First-principles data

With PET-MAD-S 1.6 (machine-learned potential), we obtain for ruthenium palladium nickel germanide (RuPd2NiGe2) [P-4m2] (+1% biaxial strain in the (001) plane) an energy difference ΔE with respect to the unstrained lattice of 1.984 meV per atom and a mean in-plane stress (negative in compression) of 2.163 GPa.